First-principles data

* ZrMoSe3Te [P3m1], Se-site Cl (site 2 of 3), 1 in 12: LDA electronic density of states near the Fermi level (within about 0.4 eV) 0.592 states/eV per atom